DFT results

* C15H15O2RuS (space group P-1), Mössbauer hyperfine parameters of 99Ru: r2SCAN+rVV10 isomer shift against Ru metal (Ru) -0.28 mm/s, quadrupole coupling (Ru) 0.89 mm/s, field gradient Vzz (Ru) 11.4 ×10²¹ V/m², field gradient's asymmetry (Ru) 0.88
* Ta2Ru3Si2 (space group R3m): hybrid DFT (HSE06) calculated band gap 0.87 eV
* La3Cu4Al4 (space group I-43m): DFT (r2SCAN) (remark: metallic, and in good metals electrons carry most of the heat) bulk over shear modulus 2.52, longitudinal sound speed 4.53 km/s, transverse sound speed 2.31 km/s, mean sound speed 2.59 km/s, Debye temperature 280 K, minimum lattice thermal conductivity 0.67 W/(m K)
* TaMoS4 (space group Pm): hybrid DFT (HSE06) calculated band gap 0.60 eV
* PuOCl2 (space group Immm): r2SCAN+rVV10 field gradient Vzz (O) -3.52 ×10²¹ V/m², field gradient's asymmetry (O) 0.83, quadrupole coupling size (O) 2.18 MHz, highest NQR line (O) 0.594 MHz, field gradient Vzz (Cl) -6.85 ×10²¹ V/m², field gradient's asymmetry (Cl) 0.35
* MnNiPtZn (space group I-4m2): DFT (r2SCAN) permittivity at 633 nm (ε1) -6.0, permittivity at 633 nm (ε2) 35
* CsGdBeF6 (space group P2_1/m): DFT (r2SCAN) field gradient Vzz (Cs) 2.12 ×10²¹ V/m², field gradient's asymmetry (Cs) 0.13, quadrupole coupling size (Cs) 0.176 MHz, highest NQR line (Cs) 0.038 MHz, field gradient Vzz (Gd) 7.45 ×10²¹ V/m², field gradient's asymmetry (Gd) 0.84
* Cs3Y3PuO8 (space group R-3m): DFT (r2SCAN) net magnetic moment 0.27 μB per atom
* Cs3OAt (space group P6_3/mmc): r2SCAN+rVV10 shifted to the HSE06 gap refractive index at 589 nm (across c) 1.96, refractive index at 589 nm (along c) 2.00
* Na2H2S (space group I4/mmm): DFT (r2SCAN) electrons per atom (filled shells, H 1s) 1.0, band centre from the valence band top (filled shells, H 1s) -6.50 eV, electrons per atom (filled shells, S 3p) 5.4, band centre from the valence band top (filled shells, S 3p) -0.46 eV
* KTlSn2Cl6 (space group C2/c): r2SCAN+rVV10 field gradient Vzz (K) 1.29 ×10²¹ V/m², field gradient's asymmetry (K) 0.21, quadrupole coupling size (K) 1.88 MHz, highest NQR line (K) 0.948 MHz, field gradient Vzz (Tl) -4.70 ×10²¹ V/m², field gradient's asymmetry (Tl) 0.95
* Pd3Pt5 (space group P4/mmm): DFT (r2SCAN) absorption of a small sphere in water (400 to 700 nm) 12 μm²/μm³, absorption of a small sphere in water (700 to 1350 nm) 2.1 μm²/μm³
* orthorhombic CaTa2O6: GW (G0W0@r2SCAN) calculated least direct gap 5.57 eV, quasiparticle weight at valence top 0.76, quasiparticle weight at conduction bottom 0.81, calculated band gap with spin-orbit coupling 5.54 eV, calculated least direct gap with spin-orbit coupling 5.54 eV [measured: CaTa2O6 (phase not stated): band gap 4.0 eV]
* K2RuBr6 (space group C2/m): r2SCAN+rVV10 distance to the next valence band of its spin 0.08 eV
* LaCuO2 (space group P6_3/mmc): DFT (r2SCAN) bulk over shear modulus 4.06, longitudinal sound speed 5.17 km/s, transverse sound speed 2.22 km/s, mean sound speed 2.51 km/s, Debye temperature 285 K, minimum lattice thermal conductivity 0.78 W/(m K)
* Co3Ni4Rh2 (space group C2/m): DFT (r2SCAN) states at the Fermi level per eV per atom of its element (Co 3d) 0.96, states at the Fermi level per eV per atom of its element (Ni 3d) 0.68, states at the Fermi level per eV per atom of its element (Rh 4d) 0.57
* LiCo5S8 (space group F-43m): DFT (r2SCAN) field gradient Vzz (Li) 0.00 ×10²¹ V/m²
* ScTi4Co5 (space group P4/mmm): DFT (r2SCAN) electrons per atom (filled shells, Sc 3d) 2.0, band centre from the Fermi level (filled shells, Sc 3d) -2.06 eV, electrons per atom (filled shells, Ti 3d) 2.9, band centre from the Fermi level (filled shells, Ti 3d) -2.35 eV, electrons per atom (filled shells, Co 3d) 7.8, band centre from the Fermi level (filled shells, Co 3d) -2.51 eV
* Ba2Sr3Ca2 (space group C2/m): DFT (r2SCAN) bulk modulus 12 GPa
* CeZnN2 (space group R-3m): DFT (r2SCAN) electrons per atom (filled shells, N 2p) 4.1, band centre from the valence band top (filled shells, N 2p) -1.67 eV
* Ca2Ag2Ge (space group C2/m): DFT (r2SCAN) colour CIELAB (L*) 76, colour CIELAB (a*) -1, colour CIELAB (b*) 0.00, colour CIELAB (C*) 1
* La2Pd3Zn2 (space group C2/m): DFT (r2SCAN) unscreened plasma energy of free electrons 3.41 eV, least unscreened plasma energy over polarisations 2.89 eV, lowest plasmon 11.35 eV, plasmonic quality −ε1/ε2 at 633 nm 0.12, sunlight absorbed by an opaque piece 43 %, daylight through a 10 nm film 32 %
* Sr4NiSn8 (space group Pmm2): DFT (r2SCAN) states at Fermi level with spin-orbit coupling 0.53 per eV per atom
* SrNi2In9 (space group P6/mmm): DFT (r2SCAN) unscreened plasma energy of free electrons 4.31 eV, least unscreened plasma energy over polarisations 4.25 eV, lowest plasmon 11.61 eV, plasmonic quality −ε1/ε2 at 633 nm 0.66, sunlight absorbed by an opaque piece 30 %, daylight through a 10 nm film 18 %
* Ca2Cu5Ga4 (space group Fmmm): DFT (r2SCAN) resistivity times mean free path along worst axis 18.5 ×10⁻¹⁶ Ω m²
* CsAmNb2O7 (space group Pmc21): DFT (r2SCAN) energy above hull 15 meV/atom, cohesive energy 6.21 eV/atom, density 6.66 g/cm³, formation energy with spin-orbit coupling -2.976 eV/atom
* TaPt2 (space group Cmcm): DFT (r2SCAN) bulk modulus 265 GPa
* Rb3Cd2Cl4F3 (space group Imm2): r2SCAN+rVV10 shifted to the HSE06 gap refractive index at 589 nm (along a) 1.61, refractive index at 589 nm (along b) 1.65, refractive index at 589 nm (along c) 1.67
* AgAuS (space group P21/m): hybrid DFT (HSE06) calculated least direct gap 0.85 eV, calculated band gap with spin-orbit coupling 0.74 eV, calculated least direct gap with spin-orbit coupling 0.74 eV
* Ce2OCl3 (space group C2/m): r2SCAN+U mean Bader basin volume (Ce) 21.4 Å³, mean Bader basin volume (O) 14.3 Å³, mean Bader basin volume (Cl) 31.0 Å³
* KCaNiCl6 (space group C2): r2SCAN+U+rVV10 electron mass (along b) 4.4 m_e
* ThCr2Si2-type SrPd2Sb2 (space group I4/mmm), Mössbauer hyperfine parameters of 121Sb: DFT (r2SCAN) isomer shift against InSb (Sb) 0.75 mm/s, quadrupole coupling (Sb) -8.44 mm/s, field gradient Vzz (Sb) 19.2 ×10²¹ V/m², field gradient's asymmetry (Sb) 0.00